Simulation summary

## Cd2TaN3 (C2/m), +1.6% uniaxial strain along [100]
DFT (PBEsol) results
computed direct gap E_g,dir: 1.244 eV

## SnPt2SSe5 (Cm), on the lattice of TiPt2SSe5
rev-vdW-DF2 results
computed direct gap E_g,dir: 0.769 eV